First-principles data

* BaBePH (11-20) (No. 156), 13.9 Å thick layer: GGA-PBEsol γ_surf 0.65 J/m2
* ordered Mg0.4Cd0.4Hg0.2Te (No. 5), neutral Te_{Cd} center, pure-element reservoirs, 30-atom supercell: r²SCAN E_form 2.49 eV